Simulation summary

Calculations on a free-standing 1.78 nm thick (10-11) film of Ti (P63/mmc) (16 atomic layers, both faces Ti-terminated and cut 0.37 Å above the next layer) with PBEsol on rescaled r2SCAN geometries (remark: functionals differ widely on its moments) yield a largest atomic magnetic moment of 0.44 μB, a lowest atomic magnetic moment (negative if opposed to the largest) of -0.02 μB and a net sum of the atomic magnetic moments (per 16-atom cell) of 1.22 μB.
Calculations on a freestanding 1.83 nm thick membrane with (100) surface orientation, made of tetragonal TaP (I41md) (number of atomic layers N = 11) with RPBE on rescaled r2SCAN geometries (remark: functionals differ widely on its moments) yield a largest atomic magnetic moment of 0.21 μB, a lowest atomic magnetic moment (negative if opposed to the largest) of -0.03 μB and a net sum of the atomic magnetic moments (per 44-atom cell) of 0.42 μB.